[DFT-r2SCAN] monoclinic K2Mo3O12Th (space group C2/c): shear elastic modulus = 22.5 GPa, Young modulus = 56.6 GPa, Poisson's coefficient ν = 0.26, density = 4.72 g/cm^3, bulk modulus B = 38.1 GPa, Ranganathan–Ostoja-Starzewski anisotropy index = 0.48 [measured: density 4.75 g/cm³ (monoclinically distorted scheelite, from lattice constants, X-ray)]
[DFT-r2SCAN] tetragonal Mg3RuSc2 (space group P4/mmm): shear elastic modulus = 36.9 GPa, Young modulus = 91.8 GPa, Poisson's coefficient ν = 0.25, density = 3.49 g/cm^3, bulk modulus B = 56.1 GPa, Ranganathan–Ostoja-Starzewski anisotropy index = 1.9